1. HfTaRu<sub>2</sub> in Fm-3m: DFT (r2SCAN) reflectivity at 450 nm 52 %, reflectivity at 550 nm 49 %, reflectivity at 633 nm 44 %, reflectivity at 650 nm 43 %
2. Mg2Ga5 in C2/m: DFT (r2SCAN) reflectivity at 450 nm 88 %, reflectivity at 550 nm 86 %, reflectivity at 633 nm 86 %, reflectivity at 650 nm 86 %
3. Ca<sub>2</sub>Yb(BO<sub>3</sub>)<sub>2</sub> in C2/m: DFT (r2SCAN) reflectivity at 450 nm 10 %, reflectivity at 550 nm 8 %, reflectivity at 633 nm 7 %, reflectivity at 650 nm 8 %
4. TiCuIn in P6<sub>3</sub>/mmc: DFT (r2SCAN) reflectivity at 450 nm 41 %, reflectivity at 550 nm 48 %, reflectivity at 633 nm 51 %, reflectivity at 650 nm 51 %
5. Y5Mg4Zn in P4/mmm: DFT (r2SCAN) reflectivity at 450 nm 52 %, reflectivity at 550 nm 53 %, reflectivity at 633 nm 54 %, reflectivity at 650 nm 54 %
6. SrPd4Zn2Al in R-3m: DFT (r2SCAN) reflectivity at 450 nm 48 %, reflectivity at 550 nm 58 %, reflectivity at 633 nm 66 %, reflectivity at 650 nm 67 %
7. CaCu5-type LaNi<sub>5</sub>: DFT (r2SCAN) reflectivity at 450 nm 56 %, reflectivity at 550 nm 61 %, reflectivity at 633 nm 63 %, reflectivity at 650 nm 64 %
8. ScCoNiP<sub>2</sub> in I-4m2: DFT (r2SCAN) reflectivity at 450 nm 48 %, reflectivity at 550 nm 48 %, reflectivity at 633 nm 55 %, reflectivity at 650 nm 55 %